Calculated properties

| formula | space group | system | functional | remark | result |
|---|---|---|---|---|---|
| ScTeCl | - | two-dimensional crystal, in-plane strain: +3%, biaxial | PET-MAD-S 1.6 (machine-learned potential) | - | total energy per atom referenced to zero strain 12.19 meV atom⁻¹; average in-plane stress σ$_{2D}$ (+ tensile, − compressive) 1.368 N/m |
| matlockite (PbFCl) | P4/nmm, #129 | -1.5% equibiaxial strain in (001) | PBEsol | - | total energy per atom referenced to zero strain 2.464 meV atom⁻¹; avg. in-plane stress (+ = tension) -1.226 GPa |
| orthorhombic scandium orthotantalate | Pnc2, #30 | +0.8% axial strain in the [001] direction | r2SCAN | - | total energy per atom referenced to zero strain 0.420 meV atom⁻¹; uniaxial stress (+ tensile, − compressive) 1.443 GPa |
| PbBrI | R3m | +2.4% biaxial strain in the (0001) plane | optB88-vdW | - | total energy per atom referenced to zero strain 3.477 meV atom⁻¹; avg. in-plane stress (+ = tension) 0.559 GPa |
| anti-CdCl2-type dicesium oxide | - | -0.75% equibiaxial strain in (0001) | PET-MAD-S 1.6 (machine-learned potential) | doubtful: it relaxed to a cell whose proportions differ from the given one's by over 8% | total energy per atom referenced to zero strain 0.182 meV atom⁻¹; avg. in-plane stress (+ = tension) -0.111 GPa |
| Zn2SSe | P3m1 | -0.5% uniaxial strain along [0001] | Stillinger-Weber (force field) | - | total energy per atom referenced to zero strain 0.145 meV atom⁻¹; uniaxial stress (+ tensile, − compressive) -0.452 GPa |
| trigonal HgZn$_{3}$S$_{4}$ | P3m1, #156 | +1.12% shear deformation between [1-100] and [11-20] | Stillinger-Weber (force field) | - | total energy per atom referenced to zero strain 0.232 meV atom⁻¹; shear stress 0.315 GPa |
| 2H-tungsten(IV) selenide | P6$_{3}$/mmc, #194 | (0001) biaxial strain, ε$_{∥}$ = +2%, ε$_{⊥}$ = 0 | PBE+D3(BJ) | - | total energy per atom referenced to zero strain 10.90 meV atom⁻¹; avg. in-plane stress (+ = tension) 4.410 GPa |